Calculated properties

## LiMg2Zn in Fm-3m
r2SCAN results
average formation energy E_f for a vacancy set: 0.60 eV

## KSnTe2 in I4/mcm, No. 140
r2SCAN+rVV10 results
cell volume per atom: 34.1 Å³ per atom